tetragonal Sr4Al6WO16 (I-4) by r2SCAN meta-GGA => formation enthalpy -3.22 eV atom⁻¹
AgAl2SbTe2 (I-4m2) by r2SCAN+rVV10 => formation enthalpy -0.32 eV atom⁻¹
orthorhombic YBC (Cmcm) by r2SCAN+rVV10 => formation enthalpy -0.58 eV atom⁻¹
orthorhombic Pb2HfO4 (Fmm2) by DFT-LDA => formation enthalpy -2.28 eV atom⁻¹
monoclinic K2TaNbO6 (Cm) by r2SCAN+rVV10 => formation enthalpy -2.91 eV atom⁻¹
NaCl-type LaAs by r2SCAN+rVV10 => formation enthalpy -1.83 eV atom⁻¹ [experimental value: formation enthalpy -73 kcal/mol, or -1.58 eV/atom (NaCl structure)]
BeP2N4 (Fd-3m) by r2SCAN meta-GGA => formation enthalpy -0.59 eV atom⁻¹
KBaI3 (Pnma) by r2SCAN+rVV10 => formation enthalpy -1.91 eV atom⁻¹
TlPt2S3 (R-3m) by r2SCAN+rVV10 => formation enthalpy -0.52 eV atom⁻¹
KLiTe (P4/nmm) by r2SCAN+rVV10 => formation enthalpy -1.26 eV atom⁻¹
tetragonal Pa2Zn (I4/mcm) by DFT (PBE) => formation enthalpy 0.03 eV atom⁻¹
monoclinic KBiS2 (C2/c) by r2SCAN+rVV10 => formation enthalpy -0.90 eV atom⁻¹
orthorhombic Nb2O5 (Fmm2) by r2SCAN meta-GGA => formation enthalpy -2.87 eV atom⁻¹ [experimental value: Nb2O5 (phase not stated): formation enthalpy -1940 kJ/mol (298 K)]
L11 PtCu (R-3m) by r2SCAN meta-GGA => formation enthalpy -0.18 eV atom⁻¹
ThGe2O6 (R32) by DFT (PBEsol) => formation enthalpy -2.24 eV atom⁻¹
YHI2 (P63/mmc) by r2SCAN+D4 => formation enthalpy -1.40 eV atom⁻¹
orthorhombic RbB3O5 (P2_12_12_1) by r2SCAN meta-GGA => formation enthalpy -2.58 eV atom⁻¹
kesterite Cu2ZnSiSe4 by HSE06 hybrid DFT => formation enthalpy -0.56 eV atom⁻¹
RbPaCl6 (F-43m) by r2SCAN meta-GGA => formation enthalpy -2.22 eV atom⁻¹
tetragonal CeNiN (P4_2/mmc) by r2SCAN meta-GGA => formation enthalpy -0.97 eV atom⁻¹
PdTl3I (Pm-3m) by r2SCAN+rVV10 => formation enthalpy -0.36 eV atom⁻¹
rhombohedral Li2PdH (R-3m) by r2SCAN meta-GGA => formation enthalpy -0.42 eV atom⁻¹
tetragonal ZrO2 by r2SCAN meta-GGA => formation enthalpy -3.71 eV atom⁻¹ [experimental value: ZrO2 (baddeleyite, P21/c): formation enthalpy -258.2 kcal/mol]
monoclinic Zr5Os (C2/m) by r2SCAN+rVV10 => formation enthalpy -0.17 eV atom⁻¹
rhombohedral K2Mg(TeO3)2 (R-3m) by r2SCANh => formation enthalpy -1.72 eV atom⁻¹
rhombohedral AlTiO3I (R-3) by r2SCAN meta-GGA => formation enthalpy -2.70 eV atom⁻¹
orthorhombic ReTcP (Pnma) by r2SCAN meta-GGA => formation enthalpy -0.41 eV atom⁻¹
antiperovskite Li3OCl by r2SCAN+rVV10 => formation enthalpy -2.03 eV atom⁻¹
monoclinic LiIn3Bi (Cm) by r2SCAN+rVV10 => formation enthalpy -0.12 eV atom⁻¹
NaAlWO5 (Cc) by r2SCAN meta-GGA => formation enthalpy -2.62 eV atom⁻¹
monoclinic Ti2NbO2N3 (C2/m) by r2SCAN meta-GGA => formation enthalpy -2.10 eV atom⁻¹
rhombohedral Li4MgSi2 (R3m) by r2SCAN meta-GGA => formation enthalpy -0.19 eV atom⁻¹